Calculated properties

1. [Ge(C6H4NO2)(OH)3(H2O)]⁰(aq), distorted octahedral, singlet, ligand bound by 1 carboxyl O and 1 ring N; ligand, in any protonation state: picolinate: ωB97M-V/SMD//B3LYP-D4 with no outer waters IAO partial charge of Ge 1.67 e, intrinsic atomic orbital charge on the picolinate ligand -0.32 e, IAO charge per coordinated OH group (avg.) -0.50 e, net IAO charge on the coordinated water molecule 0.15 e, intrinsic atomic orbital (IAO) charge of the most positive hydrogen 0.430 e